Simulation summary

crystal & space group & functional & calculated energy gap [eV] \\
\hline
CdTlAsTe3 & R3m & HSE06 & 0.55 \\